Simulation summary

We ran r2SCAN+rVV10 on the reaction PH3(g) → PH2* + H* (dissociative adsorption; PH2 goes to the Ga atom and H to the P atom) at two bonded surface atoms (bare Ga and bare P) on clean GaAs (110) facet (1.35 nm² surface cell) and found that its length of the new P-Ga bond in the product is 2.33 Å and its length of the new H-P bond in the product is 1.42 Å.